Calculated properties

Task: estimate the HSE12s result for Cd2SiGePSbAs2 (P1, #1) (remark: doubtful: it includes the strain energy of another functional's geometry).
Answer: Cd2Si2PSbAs2–Cd2Ge2PSbAs2 mixing energy (C2 endmembers as reference) -0.443 meV atom⁻¹